First-principles data

We ran DFT-r2SCAN on Be2Cd3Se4Te in Imm2 and found that its ΔH<sub>f</sub> is -0.68 eV/atom. We ran DFT-r2SCAN on Mo1 Pt5 in P-62m, #189 (remark: doubtful: it includes the strain energy of another functional's geometry) and found that its ΔH<sub>f</sub> is -0.16 eV/atom. We ran DFT-PBEsol on Hg4 Pb1 Te5 in R-3m, #166 and found that its ΔH<sub>f</sub> is -0.11 eV/atom. When HfZrAg in P4/mmm is calculated with RPA@r²SCAN, the ΔH<sub>f</sub> is -0.10 eV/atom. We ran DFT-r2SCAN on Pd1 Pt1 Te6 Zn1 in P312, #149 (remark: doubtful: it includes the strain energy of another functional's geometry) and found that its ΔH<sub>f</sub> is -0.29 eV/atom. We ran DFT-PBEsol on Cs2GeF2Br2Cl2 in Fmmm and found that its ΔH<sub>f</sub> is -1.83 eV/atom. When S2 Se1 Sr2 Te1 in Pm, #6 is calculated with r²SCAN+D3(BJ), the ΔH<sub>f</sub> is -1.50 eV/atom. When Al1 Ga2 P3 in C222, #21 is calculated with GAM, the ΔH<sub>f</sub> is -0.25 eV/atom. We ran DFT-HSE06 on Ti1 Zr8 in P6/mmm, #191 (remark: doubtful: it includes the strain energy of another functional's geometry) and found that its ΔH<sub>f</sub> is 0.03 eV/atom. When Co1 Fe1 Ga1 in I4mm, #107 is calculated with DFT-PBEsol, the ΔH<sub>f</sub> is -0.15 eV/atom. We ran vdW-DF2 on Be1 Hg3 S4 in I-42m, #121 and found that its ΔH<sub>f</sub> is -0.32 eV/atom. We ran rev-vdW-DF2 on Sn2MnTe4 in R-3m and found that its ΔH<sub>f</sub> is -0.20 eV/atom. We ran HSE06+D3(BJ) on Nb5 Te2 in I4/mmm, #139 and found that its ΔH<sub>f</sub> is -0.32 eV/atom. When C4 Mo1 Ta3 in Pm-3m, #221 is calculated with optB88-vdW, the ΔH<sub>f</sub> is -0.55 eV/atom. We ran DFT-PBEsol on Hf2FeCo2 in Immm and found that its ΔH<sub>f</sub> is -0.34 eV/atom. We ran DFT (LDA) on In1 N1 Zr2 in P6<sub>3</sub>/mmc, #194 (remark: doubtful: it includes the strain energy of another functional's geometry) and found that its ΔH<sub>f</sub> is -1.35 eV/atom.